DFT results

InMo₄GeC₂ in P6̄m2, (112̄0) face, 6.2 Å thick film / PET-OMat-S (machine-learned potential) / surface energy γ: 2.00 J/m2